Simulation summary

Q: What does r²SCAN+rVV10 give for a surface Al atom (bonded to F and 2 O, and to F of the adsorbate; 1.0 Å below the adsorbate-free surface's top heavy atom) beside intact adsorbed WF6 on am-Al2O3 with a surface F concentration of 7.2 at./nm² (adsorption density 0.90 nm⁻²) (remark: one small patch, and a learned potential made the glass; the surface is metastable, as it has a lower form; a bond of the surface opens)?
A: The bond distance R(Al–F) is 1.64 Å, the d_min(Al–O) is 1.74 Å, the longest Al–O bond length is 1.79 Å and the Al–F bond length to the adsorbate is 1.74 Å.